Calculated properties

1. delafossite PdCoO2 [R-3m], -0.5% uniaxial strain along [11-20]: DFT-PBEsol mean transverse strain 0.124 %